DFT results

Compound, Case, Theory, Remark, Result
N2H4* → 2 NH2* on Cp-precovered Ir(111) (1.9 Cp/nm²), surface cell area 1.61 nm², harmonic transition-state theory on optB88-vdW//rev-vdW-DF2, the same calculation in rev-vdW-DF2 missed its lab check on clean surfaces' barriers; the layer rearranges into a lower form than its reference; the layer has a lower arrangement that the search missed, "log10 of the backward rate constant in s⁻¹ (300 °C, per site at unit coverages) 2.1"
hfac* + H2O* → Hhfac* + OH* on Rh(100), "Hhfac: hexafluoroacetylacetone (enol), hfac: hexafluoroacetylacetonate", harmonic transition-state theory on r2SCAN+rVV10//rev-vdW-DF2, the same calculation in rev-vdW-DF2 missed its lab check on barriers, "log10 of the backward rate constant in s⁻¹ (300 °C, per site at unit coverages) 9.6"
the reaction SiI3N(C(CH3)(NCH3))(CH3)* → SiI2N(C(CH3)(NCH3))(CH3)* + I* on Co/Si-terminated CoSi2(110), -, harmonic transition-state theory on r2SCAN+rVV10//rev-vdW-DF2, the same calculation in rev-vdW-DF2 missed its lab check on barriers; the saddle has no imaginary mode on a rigid slab; DFT didn't follow the whole path, "log10 of the backward rate constant in s⁻¹ (300 °C, per site at unit coverages) -8.8; log10 of the reaction probability per collision from the gas (300 °C) 0.0"
"I-transfer step from adsorbed SiI3CH3 to the Mo(110) surface, SiI3CH3* → SiI2CH3* + I*", -, harmonic transition-state theory on RPBE//rev-vdW-DF2, "it probably has a faster way to split; no saddle, as the path falls straight to the products; a reactant or product has no intact minimum; further bonds break past the saddle", "log10 of the backward rate constant in s⁻¹ (300 °C, per site at unit coverages) -4.9"
BH3(a) → BH2(a) + H(a) on the Ru(0001) surface with a preadsorbed fluorine density of 11.8 atoms/nm², surface cell area 1.02 nm², harmonic transition-state theory on r2SCAN+rVV10//rev-vdW-DF2, "the same calculation in rev-vdW-DF2 missed its lab check on clean surfaces' barriers; the barrier may be too high, as the path starts above the reactants' lowest state", "log10 of the backward rate constant in s⁻¹ (300 °C, per site at unit coverages) 9.9"
the reaction Ti(CH3)Cp2* → Ti(CH3)(Cp)* + (Cp)* on Si/Ti-terminated C54-TiSi2(131) (axes a < b < c), -, harmonic transition-state theory on optB88-vdW//rev-vdW-DF2, the same calculation in rev-vdW-DF2 missed its lab check on barriers, "log10 of the backward rate constant in s⁻¹ (300 °C, per site at unit coverages) -1.8"
reaction Al(hfac)Cl* → AlCl* + hfac* on Al/Cu-terminated θ-CuAl2(101), hfac: hexafluoroacetylacetonate, harmonic transition-state theory on optB88-vdW//rev-vdW-DF2, the same calculation in rev-vdW-DF2 missed its lab check on barriers; the surface itself rearranges; the saddle has no imaginary mode on a rigid slab, "log10 of the backward rate constant in s⁻¹ (300 °C, per site at unit coverages) 8.3"
"step SiH3Cl* → SiH3* + Cl* on Cp-precovered CoSi(100) (Co/Si termination, 1.9 Cp nm⁻²)", surface cell area 1.56 nm², harmonic transition-state theory on RPBE//rev-vdW-DF2, "the barrier may be too high, as the path starts above the reactants' lowest state", "log10 of the backward rate constant in s⁻¹ (300 °C, per site at unit coverages) 6.8; log10 of the reaction probability per collision from the gas (300 °C, if the layer doesn't block it) -3.1"
Ru(CH3CH(CH2)CH3)F4* + H* → RuF4* + CH3CH(CH3)CH3* on the Al/Ru-terminated RuAl(110) surface, -, harmonic transition-state theory on r2SCAN+rVV10//rev-vdW-DF2, the same calculation in rev-vdW-DF2 missed its lab check on barriers; the energy of spin polarization is rev-vdW-DF2's; a much lower path may exist; the slab's lower magnetic state isn't used, "log10 of the backward rate constant in s⁻¹ (300 °C, per site at unit coverages) -2.3"
Si3H8* + Br* → SiH3SiH2SiH2* + HBr* on Si-terminated tetragonal MoSi2(112) at a precoverage of 6.5 Br/nm², surface cell area 1.24 nm², harmonic transition-state theory on RPBE//rev-vdW-DF2, "the surface itself rearranges; the layer rearranges into a higher form than its reference, and a lower one may exist; the layer has a lower arrangement that the search missed; the barrier may be too high, as the path starts above the reactants' lowest state", "log10 of the backward rate constant in s⁻¹ (300 °C, per site at unit coverages) -5.2"
reaction SiH2I2* → SiHI2* + H* on Ni/Si-terminated NiSi(111) with 1.9 dmap (1-dimethylamino-2-propoxide) per nm² preadsorbed, "1.54 nm² cell, dmap: 1-dimethylamino-2-propoxide", harmonic transition-state theory on optB88-vdW//rev-vdW-DF2, the same calculation in rev-vdW-DF2 missed its lab check on clean surfaces' barriers; the layer rearranges into a lower form than its reference; the layer has a lower arrangement that the search missed, "log10 of the backward rate constant in s⁻¹ (300 °C, per site at unit coverages) 2.7"